Simulation summary

## Ge₂TiY₂ in P4/mbm, #127
PET-OMat-S (machine-learned potential) results
volume per atom: 21.9 Å³/atom

## NaO₂Ti in R3m, #160
SevenNet-0 (machine-learned potential) results
volume per atom: 11.0 Å³/atom